According to rev-vdW-DF2, monoclinic Ga₆S₆SeTe₂ [C2/m] has a mass density of 4.955 g/cc, a mean NN distance of 2.476 Å, a lattice parameter a of 6.314 Å, a b lattice parameter of 10.93 Å, a c-axis length of 9.408 Å and an interaxial angle β in the conventional cell of 102.8 °.
At the DFT-r2SCAN level, the (001) surface plane of orthorhombic CaNiSi₂ [Cmcm] (film thickness 3.9 Å) shows a WF of 3.67 eV.